formula, symmetry, functional, remark, total-energy difference E − E_Ama2 [meV/atom]
MoW, Cmmm, WC, doubtful: it includes the strain energy of another functional's geometry, -95.71